Ir on Hf's site in monoclinic HfO2 (space group P21/c) (charge +2, spin 3/2, about C1 symmetry) was studied in r2SCAN on HSE06 geometries (remark: the ground state is unsure), where its N↑ − N↓ summed over all Hf atoms equals 0.03 electrons, its N↑ − N↓ summed over all Ir atoms equals 1.54 electrons and its N↑ − N↓ summed over all O atoms equals 1.43 electrons.
Within DD-PBE0 on HSE06 geometries, the W_Hf–Y_Zr complex in ordered Hf0.5Zr0.5O2 (space group Pc, no. 7) (polar orthorhombic phase, Hf/Zr in alternating (001) planes, q = -1, S = 1, approx. C1 symmetry) is found to have a N↑ − N↓ summed over all Hf atoms of 0.03 electrons, a N↑ − N↓ summed over all O atoms of 0.42 electrons, a N↑ − N↓ summed over all W atoms of 1.50 electrons, a N↑ − N↓ summed over all Y atoms of 0.00 electrons and a N↑ − N↓ summed over all Zr atoms of 0.05 electrons.